{"compound": "Mg substituting for Al at the (101)[010] symmetric tilt grain boundary in θ-CuAl₂", "system": "GB solute coverage = 4.34 atoms nm⁻²", "method": "r2SCAN + Landauer transport", "remark": "this method missed its lab check on pure metals' clean boundaries; a lower structure of the clean boundary exists; may not be converged", "ΔRA relative to the clean boundary [fΩ m²]": 0.168, "RA product [fΩ m²]": 0.837, "1 − T̄ (T̄ = mean electron transmission probability) [%]": 45.0, "Landauer conductance per unit cross-sectional area [×10¹⁵ S/m²]": 0.5375}
{"compound": "an α-In2Se3-type monolayer of Ga2S3", "system": "at -2% biaxial strain, in a form with sixfold metals and the middle anion centred (AbCaB), on the polar form's lattice", "method": "r2SCAN+rVV10", "remark": "not checked against measurements", "total energy minus that of the polar structure [meV per 5-atom cell]": 344.14}
{"compound": "Σ5 (210)[001] symmetric tilt grain boundary in L12 Al3Sc", "method": "r²SCAN", "remark": "not checked against measurements", "interfacial energy of the grain boundary [J m⁻²]": 0.9, "V_xs/A [Å]": 0.41}
{"compound": "Nb(CH3)2Cl2 adsorbed on Si-terminated NbSi2(10-12)", "method": "rev-vdW-DF2", "remark": "this method missed its lab check; the surface itself rearranges; some starts fell apart, so it may be short-lived", "formation energy relative to Nb(s), CH₄(g), HCl(g) and H₂(g) [eV]": -1.90}
{"compound": "polycrystalline fcc Ir interconnect line with a 1 nm nonconducting liner", "system": "depth-to-width ratio 2, at 295 K, specularity p = 0, grain length equal to conductor width", "method": "r2SCAN + a Boltzmann-Landauer line model", "remark": "not checked against measurements; some of the line model's inputs missed their lab checks; the comparison may favor copper; the functionals differ widely on the bulk resistivity", "ratio of its resistance to that of a Cu line with a 2 nm liner at 10 nm trench width": 0.940, "ratio of its resistance to that of a Cu line with a 2 nm liner at 20 nm trench width": 1.45, "ratio of its resistance to that of a Cu line with a 2 nm liner at 50 nm trench width": 2.00}
{"compound": "gaseous methoxo(methyl)bis(methylcyclopentadienyl)zirconium (Zr(MeCp)2Me(OMe))", "system": "C atom (bonded to 3 H and C; one of 2 alike), single molecule in vacuum", "method": "HSE06 ΔSCF on r2SCAN+rVV10 geometries", "remark": "its lab check passed, but lacked some of these elements", "binding energy E_b of the carbon 1s level with respect to the vacuum level on a scale anchored to one measured peak [eV]": 290.47, "ΔE_B(C 1s) relative to C bound to 4 H in CH₄(g) [eV]": -0.38}
{"compound": "clean Si(001)-2×1, strained by −3.0% in its plane", "system": "reaction BH3(g) → BH2* + H* (dissociative adsorption) at the two atoms of one dimer (bare Si and bare Si), 2.22 nm² cell", "method": "r2SCAN+rVV10", "transition-state interatomic distance of the B–Si bond made in the reaction [Å]": 1.97, "transition-state interatomic distance of the H–Si bond made in the reaction [Å]": 1.52, "R(B-H) in the transition-state geometry, bond broken [Å]": 1.91, "lower bound on ν‡ (imaginary mode, absolute value) [1/cm]": 300}
{"compound": "GaN(101̄0) surface with each top-layer Ga capped by one NH₂ and each top-layer N by one H", "system": "band of the wag of NH2 bonded to Ga (mixed with the rock of NH2 bonded to Ga; 6 modes per cell), computational cell 1.0 nm² in area", "method": "r2SCAN+rVV10", "remark": "not checked against measurements", "out-of-plane IR intensity per cell [km/mol]": 15}
{"compound": "α-Al₂O₃(0001) (hydroxylated, bridging OH: 15.3 nm⁻²)", "system": "band of the bend of OH bonded to two Al and Hf (mixed with the symmetric Hf-O stretch of O bonded to two Al and Hf; the 2nd highest in wavenumber of 3 such; 2 modes per cell) at the reacting site after the step O-H* + O-HfCl3* → (O)2HfCl2* + HCl (earlier: HfCl4 binds at O-H and loses Cl as HCl), computational cell 1.4 nm² in area", "method": "GGA-PBEsol", "remark": "not checked against measurements; the product may have lower forms; rough, from few k-points", "absolute IR intensity A per cell (E ∥ surface, both directions summed) [km/mol]": 240}
{"compound": "gaseous Y(EtCp)3", "system": "name: tris(ethylcyclopentadienyl)yttrium", "method": "ωB97M-V//ωB97X-D3(BJ)", "cation relaxation energy (E_relaxed − E_neutral geometry) [eV]": -0.21}
{"compound": "4H-SiC(0001), with one H on each top Si atom, after adsorbing 1.0 O per nm²", "system": "removal of one surface atom as Si(g), periodic surface cell, 0.98 nm² in area", "method": "RPBE//r2SCAN+rVV10", "remark": "not checked against measurements; an upper bound; on the hexagonally stacked one of this polytype's two terraces", "ΔE_removal at the most favorable site found, with any ligands drawn from the surface [eV]": 10.74}
{"compound": "an isolated pair of neutral Co and Os atoms", "system": "lowest electronic state found, spin-unrestricted", "method": "scalar-relativistic r2SCAN", "⟨S²⟩ at 1.4 Å": 0.76, "⟨S²⟩ at 1.5 Å": 8.79, "⟨S²⟩ at 1.6 Å": 8.79, "⟨S²⟩ at 1.8 Å": 8.81, "⟨S²⟩ at 2 Å": 8.82}
{"compound": "a free-standing (001) film of 6 cation layers cut from polar orthorhombic (Pca21) HfO2", "system": "polar axis c, with 2 H2O taken up on each face per 26 Å² cell, faces named by its polarization as cut", "method": "PBEsol on r2SCAN+rVV10 geometries", "remark": "not checked against measurements", "energy of the parent bulk crystal relative to the bulk monoclinic (P21/c) phase [meV per cation]": 60.0}
{"compound": "the reaction Ta((CH3)3CN)(N(CH3)2)3* → Ta((CH3)3CN)(CH3NCH2)(N(CH3)2)2* + H* on Al-terminated Al3Ta(110)", "method": "RPBE//rev-vdW-DF2", "remark": "the barrier may be too low, as DFT didn't follow the whole path", "transition-state level on the energy profile, with the gas-phase reactant as zero [eV]": 1.63}
{"compound": "Al(C₂H₅)F* → AlF* + C₂H₅* reaction on aluminum-terminated γ-TiAl(110)", "method": "harmonic transition-state theory on r2SCAN+rVV10//rev-vdW-DF2", "remark": "the same calculation in rev-vdW-DF2 missed its lab check on barriers; the slab's lower magnetic state isn't used", "log10 k_fwd (s⁻¹) at 200 °C": 7.1, "log10 k_fwd (s⁻¹) at 300 °C": 8.1, "log10 k_fwd (s⁻¹) at 400 °C": 8.8, "log10 of the reverse rate coefficient in s⁻¹ per surface site at 300 °C, for unit coverages of the reacting species": 12.8}
{"compound": "amorphous InGaZnO4", "system": "Ga atom (bonded to 6 O; to 5 O without the defect; 2.75 Å from the defect) at interstitial H (charge +1; as a hydroxyl; nearest metals Ga at 2.5 Å, Zn at 2.5 Å, Zn at 2.7 Å, Ga at 2.8 Å and Ga at 3.0 Å)", "method": "r²SCAN", "remark": "not checked against measurements; a learned potential made the glass; includes a lasting rearrangement of the glass; without the cell's charged background, about 0.2 eV higher per unit of positive charge; with the core hole its sign may differ", "initial-state chemical shift of the Ga 1s binding energy from its mean in the defect-free film [eV]": -0.22, "change in the atom's initial-state Ga 1s binding energy on introducing the defect [eV]": -0.10}
{"compound": "SiCl₂I₂ on Si-terminated RhSi(011) in the MnP structure, indexed with b < a < c", "method": "rev-vdW-DF2", "remark": "this method missed its lab check", "adsorption energy (negative values indicate binding) [eV]": -0.88, "formation energy (gas-phase reference states: HCl, SiH₄, HI, H₂) [eV]": -3.75}
{"compound": "amorphous WO₃ slab with a surface OH density of 4.1 per nm², modeling the native oxide on tungsten", "system": "tricarbonyl(trimethylenemethane)ruthenium adsorbed on a full inhibitor layer of butylphosphonic acid (bound by BuPO3H2 + OH* → PC4H10O3* + H2O; 1.4 per nm²), less one molecule per cell,, 1.46 nm² of surface per supercell", "method": "transition-state theory on rev-vdW-DF2//r2SCAN+rVV10", "remark": "not checked against measurements; one patch of a glass that a learned potential made; with estimated vibrations", "molecular desorption activation energy from the local Arrhenius slope at 250 °C [eV]": 0.51, "150 °C rate constant for desorption as the intact molecule, as log10(k/s⁻¹)": 11.4, "250 °C rate constant for desorption as the intact molecule, as log10(k/s⁻¹)": 12.6}
{"compound": "Pt₅HgP", "space_group": "P4/mmm", "system": "r2SCAN-optimized geometry", "method": "PBEsol + Boltzmann transport with a constant mean free path", "remark": "the same calculation in r2SCAN missed its lab check; a component's sign depends on the scattering that is assumed", "ordinary R_H (B ∥ a, B → 0, 295 K) [×10⁻¹⁰ m³/C]": 5.04, "normal Hall coefficient at 295 K in a weak magnetic field parallel to c (negative for n-type conduction) [×10⁻¹⁰ m³/C]": 1.98, "directionally averaged low-field Hall coefficient R_0 at T = 295 K [×10⁻¹⁰ m³/C]": 4.02}
{"compound": "TiN(100) (clean surface)", "system": "(2,4-dimethylpentadienyl)(ethylcyclopentadienyl)ruthenium adsorbed on a full inhibitor layer of ethanol (bound by EtOH → C2H5O* + ½ H2; 6.7 per nm²), less one molecule per cell,, 1.78 nm² of surface per supercell", "method": "r2SCAN+rVV10", "remark": "not checked against measurements", "adsorption energy for molecular (undissociated) adsorption, negative if favourable [eV]": -0.71}
{"compound": "amorphous Si₃₀B₈O₇₂ (borosilicate glass, 4 B : 15 Si)", "system": "reaction B-O + HF → B-F + H-O of one molecule with one B-O bond, at one 1.37 Å bond of the attacked BO3 unit, selected for low transition-state energy, the leaving O bridging 1 B and 1 Si at an angle of 125°", "method": "r2SCAN+rVV10", "remark": "this method missed its lab check on reaction energies; the glass is a bond-switching model; the attacked bond doesn't fully break", "ΔG of reaction at 25 °C, 1 bar per gas [eV]": 0.01, "ΔG of reaction at 400 °C, 1 bar per gas [eV]": 0.57, "ΔG of reaction at 900 °C, 1 bar per gas [eV]": 1.28}
{"compound": "ZrB₂ (zirconium boride)", "space_group": "P6/mmm", "system": "AlB₂ structure, sheared on the (112̄2) plane in the [112̄3̄] direction, all other stresses zero", "method": "r²SCAN", "remark": "past the first instability in r2SCAN", "min. phonon freq. (21% shear strain, small-supercell q-points, excl. Γ acoustic modes, imaginary if < 0) [THz]": 1.89, "min. phonon freq. (31.5% shear strain, small-supercell q-points, excl. Γ acoustic modes, imaginary if < 0) [THz]": -8.86}
{"compound": "O-site N dopant in amorphous InGaZnO (In/Ga/Zn = 3/1/2)", "system": "O position, pre-defect bond distances (Å): 1.85 (Ga), 2.02 (Zn), 2.05 (Zn), 2.11 (In), E_C − E_F = 0, ref. ½N₂ and ½O₂", "method": "HSE", "remark": "a learned potential made the glass; not checked against measurements, and a related check on crystals missed; one site in one model; includes a lasting rearrangement of the glass", "E_f (q = +1) [eV]": 5.03}
{"compound": "second transition state in the aqueous cleavage of the Si-F bond of Si(OSiH3)2(OH)-F (a cluster model of fluorinated SiO2) by OH⁻", "system": "3 further explicit waters, etchant at 1 mol/L, associative path; at this point: Si-F breaks", "method": "B3LYP-D4/C-PCM", "Si–F_LG distance (LG: leaving group) [Å]": 2.190, "abs(ν_imag) [1/cm]": 140}